compound  space group  case  method  remark  result
Li4Ba3Bi4  Immm  r2SCAN structure, axes a < b < c  PBEsol + Boltzmann transport with a constant mean free path  not checked against measurements; without dispersion, so weakly bound layers or chains may lie too far apart  transverse orbital magnetoresistance Δρ/ρ (averaged over three axes, with field times mean free path at 100 T nm) 4.3 %; transverse orbital magnetoresistance Δρ/ρ (averaged over three axes, with field times mean free path at 1000 T nm) 130 %; longitudinal orbital magnetoresistance Δρ/ρ (averaged over three axes, with field times mean free path at 100 T nm) 1.1 %; longitudinal orbital magnetoresistance Δρ/ρ (averaged over three axes, with field times mean free path at 1000 T nm) 9.8 %
H loss from cyclic CH2CH2CH2CH2CH2CH2* to cyclic CH2CH2CH2CH2CH2CH* and adsorbed H on Al-terminated Al3Ti(110)  -  -  rev-vdW-DF2  not checked against measurements  reaction energy (each species adsorbed separately) 0.55 eV
As dangling bond (backed by two Ga and one As) near the interface of Al2O3 on As-terminated GaAs(001)  -  1.6 Å into the GaAs from interface 2, the lower As-terminated (001) face of GaAs against Al2O3, total charge 0, reaction: among the atoms of As• + HF, a step that breaks F-H and forms As-H  r2SCAN meta-GGA  one path at one site in one model; a more direct path may be much lower; only H's modes are counted; not checked against measurements  zero-point correction to the forward barrier (with hydrogen) -0.134 eV; zero-point correction to the forward barrier (with deuterium) -0.095 eV; zero-point correction to the reverse barrier (with hydrogen) -0.084 eV; zero-point correction to the reverse barrier (with deuterium) -0.059 eV; zero-point correction to the reaction energy (with hydrogen) -0.050 eV; zero-point correction to the reaction energy (with deuterium) -0.036 eV
perovskite-type SrHfO3  -  stress-free, space group Pnma, pseudocubic axes a ≤ b ≤ c, single domain at 0 K and fixed strain  DFT (PBEsol)  -  lowest principal static permittivity 27.6; middle principal static permittivity 31.0; highest principal static permittivity 31.4
HfZrO4  Pc  defect pair of a F-on-O substitution and a vacancy on the O sublattice, polar orthorhombic phase, Hf and Zr in alternate (001) planes, charge 0, spin 1/2, on the O site with 2 Hf and 1 Zr at a mean 2.11 Å and the O site with 2 Hf and 2 Zr at a mean 2.19 Å, about C1 symmetry, nucleus: Hf with 5 O at 2.09 to 2.22 Å and 1 F at 2.19 Å, 3.21 Å from the atom with the most spin  DD-PBE0 on HSE06 geometries  -  net spin on the atom (in its Voronoi cell) 0.174 electrons
Ta5GeB2  I4/mcm  r2SCAN structure  r2SCAN + spin-orbit coupling + Boltzmann transport with a constant mean free path  not checked against measurements  transverse orbital magnetoresistance Δρ/ρ (averaged over three axes, with field times mean free path at 100 T nm) 1.6 %; transverse orbital magnetoresistance Δρ/ρ (averaged over three axes, with field times mean free path at 1000 T nm) 52 %; longitudinal orbital magnetoresistance Δρ/ρ (averaged over three axes, with field times mean free path at 100 T nm) 0.43 %; longitudinal orbital magnetoresistance Δρ/ρ (averaged over three axes, with field times mean free path at 1000 T nm) 8.4 %
pair of neutral Ga and Ru atoms in vacuum  -  lowest electronic state found, relative to the separate atoms  scalar-relativistic ωB97M-V  not checked against measurements  interaction energy (0.7 Å apart) 612.1 eV; interaction energy (0.8 Å apart) 365.4 eV; interaction energy (0.9 Å apart) 227.1 eV; interaction energy (1 Å apart) 143.3 eV; interaction energy (1.1 Å apart) 90.73 eV; interaction energy (1.2 Å apart) 57.58 eV
amorphous oxide with a metal composition of In:Ga:Zn = 4:2:3  -  O atom (bonded to 3 In; 2.82 Å from the defect) at an O vacancy holding two H (charge 0; as two H on metals; the missing O was bonded to 3 In; nearest metals In at 1.9 Å, In at 2.2 Å, In at 2.3 Å, Zn at 2.9 Å and Zn at 3.2 Å)  HSE06 on r2SCAN geometries  such values missed their lab check; a learned potential made the glass; the sign means little, as η is near 1  quadrupole coupling C_Q of ¹⁷O 5.36 MHz